Simulation summary

Crystal; Case; Functional; Remark; Result
low-density amorphous InGaZnO4 (4.75 g/cm³); In atom (bonded to 5 O at 2.04 to 2.23 Å) (the lower in coupling of 2 such), quenched structure 8, no defects; HSE06 on r2SCAN geometries; "such values missed their lab check, which had only other elements; a learned potential made the glass"; nuclear quadrupole interaction constant C_Q(¹¹⁵In) -324 MHz
In-Ga-Zn oxide (amorphous, 10:1:1 metal atomic ratio); In atom (bonded to 6 O at 2.06 to 2.29 Å), quenched structure 3, no defects; HSE06 on r2SCAN geometries; "such values missed their lab check, which had only other elements; a learned potential made the glass"; nuclear quadrupole interaction constant C_Q(¹¹⁵In) 237 MHz
In-Ga-Zn oxide (amorphous, 2:1:1 metal atomic ratio); "In atom (bonded to 5 O; 3.90 Å from the defect) at an O vacancy holding two H (charge 0; as two H on metals; the missing O was bonded to 1 In, 1 Ga and 2 Zn; nearest metals In at 1.9 Å, Ga at 2.0 Å, Zn at 2.1 Å, Zn at 2.2 Å and Zn at 3.6 Å)"; r2SCAN meta-GGA; "such values missed their lab check, which had only other elements; a learned potential made the glass"; "nuclear quadrupole interaction constant C_Q(¹¹⁵In) -287 MHz; electric field gradient asymmetry parameter 0.69"
non-crystalline In-Ga oxide of metal composition In:Ga = 3:1; "In atom (bonded to 5 O; 3.50 Å from the defect) at interstitial H (charge -1; as H on metal; nearest metals In at 1.7 Å, Ga at 2.3 Å, In at 3.0 Å, Ga at 3.2 Å and Ga at 3.2 Å)"; HSE06 on r2SCAN geometries; "such values missed their lab check, which had only other elements; a learned potential made the glass; the structure isn't a minimum in HSE06; usually not the lowest form at this charge; includes a lasting rearrangement of the glass"; nuclear quadrupole interaction constant C_Q(¹¹⁵In) -184 MHz
In-Ga-Zn oxide (amorphous, 1:2:1 metal atomic ratio); "In atom (with a share of the trapped electrons; neighbours O at 2.14, 2.19, 2.41 and 2.44 Å; nearest metal Ga at 2.98 Å; 1.62 Å from the defect) at an O vacancy (charge 0; the missing O was bonded to 1 In and 2 Ga; nearest metals In at 1.6 Å, Ga at 1.7 Å, Ga at 2.9 Å, In at 3.1 Å and Zn at 3.4 Å)"; HSE06 on r2SCAN geometries; "such values missed their lab check, which had only other elements; a learned potential made the glass; includes a lasting rearrangement of the glass; the sign means little, as η is near 1"; "nuclear quadrupole interaction constant C_Q(¹¹⁵In) 375 MHz; electric field gradient asymmetry parameter 0.99"
In-Ga-Zn oxide (amorphous, 1:3:2 metal atomic ratio); "In atom (bonded to 5 O; 3.86 Å from the defect) at an O vacancy holding two H (charge +2; as one H on metal and a hydroxyl; the missing O was bonded to 2 Ga and 1 Zn; nearest metals Ga at 1.7 Å, Zn at 1.9 Å, Ga at 2.5 Å, Ga at 3.1 Å and In at 3.5 Å)"; r2SCAN meta-GGA; "such values missed their lab check, which had only other elements; a learned potential made the glass"; "nuclear quadrupole interaction constant C_Q(¹¹⁵In) 391 MHz; electric field gradient asymmetry parameter 0.22"
amorphous In2O3 (a-In2O3); "In atom (bonded to 5 O; 3.91 Å from the defect) at an O vacancy holding one H (charge +1; as H on metal; the missing O was bonded to 3 In; nearest metals In at 2.1 Å, In at 2.3 Å, In at 3.1 Å, In at 3.7 Å and In at 3.9 Å)"; HSE06 on r2SCAN geometries; "such values missed their lab check, which had only other elements; a learned potential made the glass; includes a lasting rearrangement of the glass"; nuclear quadrupole interaction constant C_Q(¹¹⁵In) -237 MHz
In-Ga-Zn oxide (amorphous, 2:1:2 metal atomic ratio); "In atom (bonded to 6 O; 3.89 Å from the defect) at an O vacancy holding one H (charge -1; as H on metal; the missing O was bonded to 3 In; nearest metals In at 2.1 Å, In at 2.1 Å, In at 2.2 Å, Ga at 3.3 Å and In at 3.3 Å)"; r2SCAN meta-GGA; "such values missed their lab check, which had only other elements; a learned potential made the glass; metals trap two of the electrons, and in HSE06 such forms are almost never as stable as charge +1"; "nuclear quadrupole interaction constant C_Q(¹¹⁵In) 267 MHz; electric field gradient asymmetry parameter 0.42"
In-Ga-Zn oxide (amorphous, 4:1:1 metal atomic ratio); "In atom (bonded to 5 O; 3.55 Å from the defect) at an O vacancy holding two H (charge +2; as one H on metal and a hydroxyl; the missing O was bonded to 2 In, 1 Ga and 1 Zn; nearest metals In at 1.6 Å, Ga at 2.4 Å, In at 2.5 Å, Zn at 2.8 Å and In at 3.7 Å)"; r2SCAN meta-GGA; "such values missed their lab check, which had only other elements; a learned potential made the glass"; "nuclear quadrupole interaction constant C_Q(¹¹⁵In) 146 MHz; electric field gradient asymmetry parameter 0.06"
In-Ga-Zn oxide (amorphous, 3:1:2 metal atomic ratio); In atom (bonded to 5 O at 2.10 to 2.23 Å), quenched structure 2, no defects; LAK on r2SCAN geometries; "such values missed their lab check, which had only other elements; a learned potential made the glass"; nuclear quadrupole interaction constant C_Q(¹¹⁵In) -169 MHz
In-Ga-Zn oxide (amorphous, 3:1:1 metal atomic ratio); In atom (bonded to 6 O at 2.06 to 2.30 Å), quenched structure 2, no defects; LAK on r2SCAN geometries; "such values missed their lab check, which had only other elements; a learned potential made the glass; the sign means little, as η is near 1"; nuclear quadrupole interaction constant C_Q(¹¹⁵In) 192 MHz
amorphous In-Ga oxide (In:Ga = 2:1); "In atom (bonded to 4 O and 1 H; to 6 O without the defect; 2.14 Å from the defect) at an O vacancy holding two H (charge 0; as two H on metals; the missing O was bonded to 4 In; nearest metals In at 2.1 Å, In at 2.2 Å, In at 2.6 Å, In at 2.6 Å and In at 3.5 Å)"; HSE06 on r2SCAN geometries; "such values missed their lab check, which had only other elements; a learned potential made the glass"; nuclear quadrupole interaction constant C_Q(¹¹⁵In) 218 MHz